compound; symmetry; method; result
(011)-oriented BaGa₂Si₄ surface; Fddd, no. 70; r2SCAN; workfunction 2.95 eV
GaIn₂NaSe₃; Pnnm, no. 58; HSE06+D3; cell volume per atom 24.2 Å3/atom
ReS₄TcTl₂; P1, no. 1; r2SCAN+rVV10; K0 31 GPa
C₂NO₂Sc₆; C2/m, no. 12; r2SCAN; cell volume per atom 13.0 Å3/atom